We ran HSE06 hybrid DFT on C4NbTaV2 (P2/m, No. 10) and found that its D(E) averaged from about 0.2 eV below to about 0.2 eV above EF is 0.301 states/eV per atom. We ran HISS+SOC on GaInLaY (P4mm, No. 99) and found that its D(E) averaged from about 0.2 eV below to about 0.2 eV above EF is 0.462 states/eV per atom and its Fermi-surface average of vF is 5.111 10⁵ m/s. We ran DFT (PBEsol) on Pd2PtV (P4/mmm, No. 123) ((100)-plane biaxial strain: -2.4%, cell clamped out of plane) and found that its D(E) averaged from about 0.2 eV below to about 0.2 eV above EF is 1.013 states/eV per atom, its Fermi-surface average of vF is 2.476 10⁵ m/s, its spin polarization near EF is 84.20 %, its highest spin magnetic moment among all atomic sites is 1.267 Bohr magnetons, its E(ε) − E(0) is 28.52 meV atom⁻¹ and its direction-averaged in-plane stress σip (positive for tension) is -14.30 GPa. We ran DFT-LDA on Nb3Pd (Pm-3n) and found that its D(E) averaged from about 0.2 eV below to about 0.2 eV above EF is 1.197 states/eV per atom. We ran r²SCAN+SOC on BaCu2Mg2 (I4/mmm, No. 139) and found that its D(E) averaged from about 0.2 eV below to about 0.2 eV above EF is 0.523 states/eV per atom. We ran r2SCAN meta-GGA on MgV2Se4 (C2/m) (remark: doubtful: a missing or small moment may come from starting with too little spin, or none) and found that its D(E) averaged from about 0.2 eV below to about 0.2 eV above EF is 0.503 states/eV per atom. We ran DFT (PBEsol) on AlMo3Ni2 (P3m1, No. 156) and found that its D(E) averaged from about 0.2 eV below to about 0.2 eV above EF is 0.997 states/eV per atom. We ran SCAN+rVV10 on Ti2NiAu (P4mm) (+2.4% biaxial strain in the (100) plane) and found that its D(E) averaged from about 0.2 eV below to about 0.2 eV above EF is 0.758 states/eV per atom and its Fermi-surface average of vF is 2.908 10⁵ m/s.